Computed values

PBEsol on r²SCAN+rVV10 geometries gives a shorted metal-ferroelectric-metal structure of Pca2_1 Hf$_{0.5}$Zr$_{0.5}$O$_{2}$(001) with N-terminated TiN(111) as top and bottom electrodes (8 cation planes thick, ordered alloy, rock-salt TiN strained to fit the film, abrupt single-domain model, polarization counted from cubic fluorite, with 1 O added for each outermost cation at its top interface, at the bottom electrode) (remark: the same calculation in r2SCAN+rVV10 missed its lab check; an electrode reconstructed; sensitive to spin; includes any change in the interface's bonding) a switching-induced shift of the electron injection barrier (P away from minus toward the electrode) of -2.07 eV.

RPBE on r²SCAN+rVV10 geometries predicts that a shorted capacitor of polar (Pca21) ZrO2 (111) between Ru(0001) electrodes (6 cation planes thick, hcp Ru strained to fit the film, abrupt single-domain model, polarization counted from cubic fluorite, with 1/2 H added for each outermost cation at its top interface, at the top electrode) (remark: the same calculation in r2SCAN+rVV10 missed its lab check; includes any change in the interface's bonding) has a switching-induced shift of the electron injection barrier (P away from minus toward the electrode) of -0.01 eV.